{"compound": "zinc-blende GaN", "measured": "GaN (wurtzite, P63mc): bulk modulus 210 GPa (300 K, adiabatic, from the measured elastic constants)", "method": "PBEsol", "bulk modulus K [GPa]": 185}
{"compound": "Ge2Ga2Te5", "space_group": "No. 160", "method": "rev-vdW-DF2", "average volume per atom [Å^3/atom]": 27.3}